{"formula": "SnZnSSe", "case": "sheet, +2% uniaxial strain in its plane, at right angles to a shortest lattice vector, other dimensions held", "xc": "PBEsol", "remark": "doubtful", "electron affinity χ [eV]": 4.72}